Calculations on the (100) surface of Y3Fe2B2N3 (I4/mmm) (5.1 Å film) with DFT (LDA) yield an average DOS within approximately ±0.2 eV of the Fermi level of 0.565 states/eV per atom, a DOS spin polarization near EF of -13.83 % and a largest on-site spin moment of 2.045 μB.
Calculations on Cu13TiSc12O26 (R-3) with DFT (PBEsol) yield a calculated largest Eg near the Fermi energy of 1.878 eV and a calculated gap between the highest occupied and lowest unoccupied levels of 0.119 eV.
With TM, we obtain for a Sb-for-Hf substitution (Sb_Hf) in NaCl-type HfC (1 in 16) an average DOS within approximately ±0.4 eV of the Fermi level of 0.166 states/eV per atom.
Calculations on Cu2SiSSe2 (Cmc21) with MS-PBEl yield an electron effective mass m* of 0.17 mₑ.
With hybrid DFT (HSE06), we obtain for Rh5Ti4Mg (110) (P4/mmm) (8.8 Å film) an average DOS within approximately ±0.2 eV of the Fermi level of 0.331 states/eV per atom.
Calculations on La substituting for Sr in Sr2MgPd3Ge4 (C222) (1 in 6) with DFT (r2SCAN) yield an average DOS within approximately ±0.4 eV of the Fermi level of 0.453 states/eV per atom.
With MVS, we obtain for Mn substituting for Ru (6-fold site) in Sc4Ru7Ge6 (Im-3m) (1 in 14) (remark: doubtful) a total magnetic moment per cell of 0.668 μB.
Calculations on GaTi2N (11-20) (R3m) (4.4 Å film) with BEEF-vdW (remark: doubtful: it includes the strain energy of another functional's geometry) yield a γ_surf of 2.1 J/m2.
Calculations on a free-standing 2D crystal of Au2BrI (P42cm) (2 layers) with r²SCAN+D3(BJ) yield a mean nearest-neighbour distance of 2.524 Å, a thickness d from the bottommost to the topmost atom of 10.82 Å and an average spacing between adjacent layers of 6.674 Å.
With DFT (r2SCAN), we obtain for Co8Si (110) (I4/mmm) (20.8 Å film) a γ_surf of 2.5 J/m2.
With SOGGA11, we obtain for TlHgInCl6 (P312) (remark: doubtful: it relaxed to a cell whose proportions differ from the given one's by over 8%) an electron effective mass m* of 1.24 mₑ.
With DFT (r2SCAN), we obtain for In2CuCa (010) (Cmcm) (10.6 Å film) an average DOS within approximately ±0.2 eV of the Fermi level of 0.347 states/eV per atom.